DFT results

ordered Sr0.5Ca0.5TiO3(100) (I-42m, no. 121) (thickness t = 10.9 Å) was studied in rigid-ion Morse (force field), where its surface energy σ equals 1.58 J m-2.